First-principles data

(100) LaTl5S4 surface (C2/m), 16.6 Å thick film
functional: DFT (PBEsol)
conduction band minimum below the vacuum level: 3.77 eV

(100) Li2AgAsS4 surface (I-42m), 13.9 Å thick film
functional: sX-LDA
VBM depth below vacuum: 6.58 eV

(001) Cu3Nb2O8 surface (P-1), 5.8 Å thick film
functional: DFT (PBEsol)
remark: not the ground state
magnetic moment: 0.08 Bohr magnetons per atom

Ir3Zn (I4/mmm)
functional: r2SCAN meta-GGA
electronic density of states near the Fermi level (within about 0.2 eV): 0.522 states/eV per atom
average v_F: 4.908 10⁵ m/s

(101) Ir5Pt surface (P4/mmm), 10.6 Å thick film
functional: HISS
WF: 5.14 eV

ordered La3SnTe1.5S0.5 (P-1), neutral interstitial H (H_{i}), 36-atom supercell
functional: r2SCAN meta-GGA
max. displacement of host atoms: 0.175 Å

(100) MgPtIn4 surface (I4/mcm), 10.3 Å thick film
functional: HSE06 hybrid DFT
calculated band-gap energy: 0.00 eV

ordered Cs0.5Na0.5C (Pbcm), N atom occupying a C lattice site (N_{C}) (5-fold site), 1/16 substitution
functional: r2SCAN+D3(BJ)
remark: doubtful: the moment doesn't fit the electron count, so bands are partly filled on this k-mesh
total magnetic moment per cell: 0.778 μB
maximum local spin moment: 0.064 μB

Ti3Se (Pm-3n)
functional: r2SCAN meta-GGA
ρ_calc: 5.882 g/cm3
mean nearest-neighbour distance: 2.578 Å
unit-cell parameter a: 5.009 Å
mean bond length at the Se site for 12-fold coordination: 2.800 Å

MgCuAs (P3m1), neutral As monovacancy (V_{As}) (next to 6 Cu and 1 Mg), 54-atom supercell
functional: DFT-LDA
remark: doubtful: the average over energy may be far from the value at the Fermi level itself, and can even change the other way
electronic density of states near the Fermi level (within about 0.4 eV): 0.146 states/eV per atom

(110) SnPtO4 surface (I41md), 6.9 Å thick film
functional: DFT-LDA
conduction band minimum below the vacuum level: 6.85 eV

(10-10) Y3RuIn3Ge2 surface (P-62m), 12.5 Å thick film
functional: DFT-LDA
electronic density of states near the Fermi level (within about 0.2 eV): 0.589 states/eV per atom

ordered In0.5Ga2.5Sb1.5As0.5Bi (Pmm2)
functional: PET-MAD-S 1.6 (machine-learned potential)
V/N: 29.8 Å3/atom

(0001) Cs2ThI6 surface (P-3m1), 13.7 Å thick film
functional: DFT (PBEsol)
conduction band minimum below the vacuum level: 2.70 eV

Tl2CuAsO4 (P21), Sb atom occupying an As lattice site (Sb_{As}), 1/4 substitution
functional: HSE06 hybrid DFT
unit-cell parameter a: 6.691 Å
unit cell dimension b: 5.480 Å
c lattice constant: 9.087 Å
doped-site bond distance d_avg, averaged over the 4 nearest neighbours: 1.882 Å
change in cell volume per atom: 2.595 %

MgHfNiZn (F-43m)
functional: r2SCAN+rVV10
electronic density of states near the Fermi level (within about 0.2 eV): 0.508 states/eV per atom
average v_F: 4.123 10⁵ m/s

Al16P10SiAs5 (P1), middle impurity pair
functional: HSE06 hybrid DFT
remark: doubtful: it includes the strain energy of another functional's geometry
pairwise interaction energy ΔE_int (positive = repulsive): -0.225 eV

TiMo3Se6Te2 (Imm2)
functional: HSEsol
electronic density of states near the Fermi level (within about 0.4 eV): 0.315 states/eV per atom

TaWIr6 (P4/mmm), neutral Ir-on-Ta antisite, 32-atom cell
functional: SOGGA
electronic density of states near the Fermi level (within about 0.4 eV): 0.582 states/eV per atom

(010) SrH2PbO2Br2 surface (Cm), 4.0 Å thick film
functional: DFT (PBEsol)
VBM depth below vacuum: 5.75 eV

VRh3 (Pm-3m), Ti substituting for V, 12.5% Ti
functional: DFT (PBEsol)
electronic density of states near the Fermi level (within about 0.4 eV): 0.717 states/eV per atom

Ca2RhPdN (P4/mmm), neutral Pd-on-Ca antisite (Pd_{Ca}), 40-atom supercell
functional: HSE06 hybrid DFT
electronic density of states near the Fermi level (within about 0.4 eV): 0.331 states/eV per atom

Mo2STe3 (Pmn21), sheet, 2 layers
functional: HSE06 hybrid DFT
calculated E_g^dir: 1.102 eV

ordered Ga0.2Al0.8N (I-4)
functional: HSE06 hybrid DFT
unit-cell parameter a: 6.942 Å
c lattice constant: 4.392 Å
ρ_calc: 3.886 g/cm3
mean nearest-neighbour distance: 1.894 Å
smallest interatomic separation: 1.887 Å

MgVO3 (Cmcm), (110) surface, 4.7 Å film
functional: N12-SX
VBM depth below vacuum: 5.64 eV

Ir3Rh (Pm-3m)
functional: r2SCAN meta-GGA
electronic density of states near the Fermi level (within about 0.2 eV): 1.006 states/eV per atom

(11-20) Rb3K2AgSb2 surface (R-3m), 9.1 Å thick film
functional: MS-B86bl
conduction band minimum below the vacuum level: 2.11 eV

monoclinic Pt3Si, Au atom occupying a Si lattice site (Au_{Si}), 1/8 substitution
functional: SevenNet-l3i5 (machine-learned potential)
substitutional energy: 2.74 eV

ordered PtSe1.5Te0.5 (Pm), 2D form, 1 monolayer
functional: rVV10
remark: doubtful
VBM depth below vacuum: 5.13 eV

ordered Ta0.75Nb0.25NiSi (Pm)
functional: r2SCAN meta-GGA
ρ_calc: 10.24 g/cm3
mean nearest-neighbour distance: 2.394 Å
unit-cell parameter a: 6.189 Å
unit cell dimension b: 3.669 Å
c lattice constant: 7.019 Å
β (conventional cell): 90.07 °

Cs2PdS2 (Cmc21), (100) surface, 5.5 Å film
functional: HSE12+SOC
VBM depth below vacuum: 2.11 eV

YZn12 (C2/m), Au atom occupying a Zn lattice site (Au_{Zn}) (site 3 of 3), 1/24 substitution
functional: r2SCAN+SOC
electronic density of states near the Fermi level (within about 0.4 eV): 0.221 states/eV per atom